Computed values

r2SCAN+rVV10 predicts that Fd-3m MgAl2O4(110) on P42/mnm MnF2(100) has a work of separation (WoS) of 1.33 J m-2, a closest atomic contact across the interface of 1.91 Å and an interfacial dipole of -0.244 eV.